HSE06 band edges on the r2SCAN+rVV10 line-up run on TiN/o-ZrO2/TiN stack in short circuit ((001)-oriented Pca2_1 film, Ti-terminated (111) electrodes), 8 cation planes thick, rock-salt TiN strained to fit the film, abrupt single-domain model, polarization counted from cubic fluorite, with 1/2 O removed for each outermost cation at its top interface, polarized away from the top interface (remark: this method missed its lab check) finished: electron barrier height for polarization directed away from the interface = 1.24 eV, electron Schottky barrier height with polarization pointing toward the interface = 1.01 eV, φBp at the interface where P points from the electrode into the film = 4.34 eV, Φp (P pointing toward the interface) = 4.58 eV
r2SCAN+rVV10 run on polar Pca2_1 Hf0.5Zr0.5O2(001) slab between the (110) faces of two molybdenum electrodes shorted together, 8 cation layers thick, ordered cation sublattice, bcc Mo matched to the film's in-plane cell, single-domain model with abrupt interfaces, polarization taken relative to cubic fluorite, Pt-substituted first electrode plane at the top interface, polarization pointing toward that interface (remark: the same calculation in HSE06 missed its lab check; an electrode reconstructed) finished: electron barrier height for polarization directed away from the interface = 1.85 eV, electron Schottky barrier height with polarization pointing toward the interface = 3.22 eV, φBp at the interface where P points from the electrode into the film = 2.81 eV, Φp (P pointing toward the interface) = 1.44 eV
RPBE on r2SCAN+rVV10 geometries run on TiN/o-Hf0.5Zr0.5O2/TiN stack in short circuit ((001)-oriented Pca2_1 film, Ti-terminated (111) electrodes), 8 cation planes thick, ordered alloy, rock-salt TiN strained to fit the film, abrupt single-domain model, polarization counted from cubic fluorite, with 1/2 O removed and 1/2 N added for each outermost cation at its top interface, polarized away from the top interface (remark: the same calculation in HSE06 missed its lab check; the film became distorted at an interface) finished: electron barrier height for polarization directed away from the interface = 1.01 eV, electron Schottky barrier height with polarization pointing toward the interface = 0.34 eV, φBp at the interface where P points from the electrode into the film = 3.11 eV, Φp (P pointing toward the interface) = 3.78 eV
r2SCAN+rVV10 run on TiN/Al0.67Sc0.33N/TiN stack in short circuit ((0001)-oriented wurtzite film, Ti-terminated (111) electrodes), 8 cation planes thick, ordered alloy with zigzag chains of the rarer cation, rock-salt TiN strained to fit the film, abrupt single-domain model, with 1/3 H added for each outermost cation at its top interface, polarized toward the top interface (remark: the same calculation in HSE06 missed its lab check; the electrode is strained by up to 5.6%) finished: electron barrier height for polarization directed away from the interface = 0.71 eV, electron Schottky barrier height with polarization pointing toward the interface = 1.46 eV, φBp at the interface where P points from the electrode into the film = 2.66 eV, Φp (P pointing toward the interface) = 1.91 eV